[rSCAN] NbSiSe [P4/nmm] (remark: doubtful: it includes the strain energy of another functional's geometry): energy of formation = -0.7 eV per atom
[GW (G0W0 from r²SCAN)] rhombohedral CsBiSe₂ [R3m, no. 160]: calculated smallest direct gap = 2.114 eV
[PET-MAD-S 1.6 (machine-learned potential)] orthorhombic ordered Al₀.₆₂₅Ga₀.₃₇₅N [C222, no. 21], uniaxial [100] strain of -1.5%: volume = 9 Å³ per atom
[BLYP] orthorhombic HfTi₂Ga₄ [Immm, no. 71]: density of states within about 0.2 eV of the Fermi level = 0.487 states/eV per atom